DFT results

Hg3Be5S7Se in P3m1, no. 156, +2.4% (10-10) biaxial strain by HSE06 hybrid DFT → calculated band gap 1.0 eV